DFT results

PBEsol on HSE06 geometries predicts that a Va_O-H_i pair in A-La2O3 (charge -2, spin 3/2, on the O site with 4 La at a mean 2.39 Å, about C3v symmetry, nucleus: La with 7 O at 2.35 to 2.86 Å and 1 H at 2.44 Å, 6.07 Å from the atom with the most spin) (remark: hardly checked against measurements for such a metal; the ground state is unsure; the orbital term is left out, and may be large; the isotropic part lacks core polarization) has a ¹³⁹La Fermi contact hyperfine coupling of 11.5 MHz and an anisotropic ¹³⁹La hyperfine coupling constant b (A∥ = a + 2b) of 1.89 MHz.